Compound  Space group  System  Method  Lowest zone-center optical phonon frequency (negative if imaginary) [cm⁻¹]
SnZn2Te2Se2  P2  -  DFT-r2SCAN  55.70
ordered Cs0.25Rb0.5K0.25H  P4/mmm  -4.5% biaxial strain parallel to (001), zero out-of-plane strain  DFT-HSE06  37.99